Computed values

Task: estimate the LDA on r²SCAN+rVV10 geometries result for a free-standing (100) film of 6 cation layers cut from brookite (Pbca) TiO2 (indexed on a 9.2 × 5.4 × 5.1 Å cell, with 1 NH3 taken up on each face per 28 Å² cell) (remark: not checked against measurements; these methods wrongly put other TiO2 phases below rutile).
Answer: ΔE vs. bulk rutile (P42/mnm) + free NH3 at 0 K 28.9 meV per cation and bulk energy difference ΔE (parent crystal minus P42/mnm rutile) -31.7 meV per cation